Computed values

* HfSbSe4 in C2/m: optB88-vdW heat of formation -0.76 eV/atom
* Ti2Pd3Au4 in C2/m: mBEEF (remark: doubtful: it includes the strain energy of another functional's geometry) heat of formation -0.56 eV/atom
* InAlTe3 in R3m, atomically thin sheet, 1-layer: HSE06+D3(BJ) (remark: doubtful: it includes the strain energy of another functional's geometry) heat of formation -0.26 eV/atom
* Ga2In2B2AsSb5 in Pmm2: r2SCAN heat of formation 0.04 eV/atom
* Ba2HgO2Br2 in C2/m: HSE06 heat of formation -2.10 eV/atom
* Ti4Fe4CoIr3In4 in P-43m: PBEsol heat of formation -0.34 eV/atom
* Cd2Zn2S3Se in Fmm2: r2SCAN+rVV10 (remark: doubtful: it includes the strain energy of another functional's geometry) heat of formation -0.87 eV/atom
* MgCoZn12 in C2/m: SevenNet-l3i5 (machine-learned potential) heat of formation -0.08 eV/atom
* In2Au2Sn in P-3m1: rev-vdW-DF2 (remark: doubtful: it includes the strain energy of another functional's geometry) heat of formation -0.11 eV/atom
* Tl2PdClBr3 in Amm2: mBEEF (remark: doubtful: it includes the strain energy of another functional's geometry) heat of formation -0.89 eV/atom
* Li4Pb2SnGeS4Se4 in P2: PET-OMat-S (machine-learned potential) heat of formation -0.78 eV/atom
* La2SbTe3 in P4/nmm: r2SCAN-L (remark: doubtful: it includes the strain energy of another functional's geometry) heat of formation -1.49 eV/atom
* V3B3C in Cmcm: r2SCAN heat of formation -0.79 eV/atom
* Pb2CdS3 in Cmcm: LDA (remark: doubtful: it includes the strain energy of another functional's geometry) heat of formation -0.56 eV/atom
* AlSnO3 in P-31m: r2SCAN heat of formation -2.37 eV/atom
* BaAu3Ge in P4/nmm: r2SCAN+D3(BJ) (remark: doubtful: it includes the strain energy of another functional's geometry) heat of formation -0.57 eV/atom
* MgFeIr2 in Fm-3m: rVV10 heat of formation -0.15 eV/atom
* CdCN2 in R-3m: PET-OMAD-S (machine-learned potential) heat of formation 0.03 eV/atom
* Pb4SnTe5 in Immm: SevenNet-l3i5 (machine-learned potential) heat of formation -0.39 eV/atom
* HfZr3N4O2 in Amm2: HSE06 heat of formation -2.35 eV/atom
* MoWCo4Ni2 in Cmmm: rev-vdW-DF2 heat of formation -0.06 eV/atom
* NbNi2Si2 in I4/mmm: PET-OMat-S (machine-learned potential) heat of formation -0.59 eV/atom
* Ag7Cu3 in P4/mmm: r2SCAN heat of formation 0.03 eV/atom
* CdZn2S2Te in P3m1: HSE06 heat of formation -0.74 eV/atom
* MnFe in P-3m1: RPA@PBEsol (remark: doubtful: it includes the strain energy of another functional's geometry) heat of formation 0.21 eV/atom
* RbKGe2H6 in Pm: LDA heat of formation -0.22 eV/atom
* Sc2In4Te5S3 in Pm: rev-vdW-DF2 heat of formation -0.73 eV/atom
* Ti4C3As in P6_3/mmc: r2SCAN heat of formation -1.05 eV/atom
* La3NbO7 in Cmcm: BLYP (remark: doubtful: it includes the strain energy of another functional's geometry) heat of formation -3.57 eV/atom
* rocksalt ZrN: SevenNet-l3i5 (machine-learned potential) heat of formation -1.72 eV/atom; vs expt.: formation enthalpy -355.28 kJ/mol (298 K)
* La2CuSn6 in Amm2: SevenNet-l3i5 (machine-learned potential) heat of formation -0.48 eV/atom
* MgCoB in P4/nmm: r2SCAN heat of formation -0.17 eV/atom